DFT results

Crystal; Case; Method; Remark; Result
cyclo[C(CH)CH(O)CHCCCH]* on Ru(10-11); -; optB88-vdW//rev-vdW-DF2; the same calculation in rev-vdW-DF2 missed its lab check; reaction energy to form it from the gases CH₄, H₂O and H₂ 6.80 eV
interstitial F in amorphous InGaZnO4 of low density (5.53 g/cm³); at a site where it rests at charge -1 as a fluoride ion, with F bonded to Zn at 1.95 Å, Zn at 2.08 Å, Fermi level at the conduction band minimum, against ½F2; hybrid DFT (HSE06); "a learned potential made the glass; not checked against measurements; one site in one model"; formation energy at charge -1 -3.16 eV
cyclo[CH₂CH₂CHCHCH]* on Mo(321); -; optB88-vdW//rev-vdW-DF2; the same calculation in rev-vdW-DF2 missed its lab check; ΔEf [CH₄(g)/H₂(g) reference] 3.15 eV